DFT results

Task: estimate the HSE06 on r2SCAN geometries result for rhombohedral InGaZnO4 (R3m) with S substituting for 2.78% of the O (1.4×10²¹ dopants per cm³) (Ga and Zn each in their own layers, supercell of neutral dopants, m dopant site with 1 Ga and 3 Zn nearest neighbors, lattice constants from undoped r2SCAN, SOC not included) (remark: not checked against measurements).
Answer: calculated host bandgap before doping 2.995 eV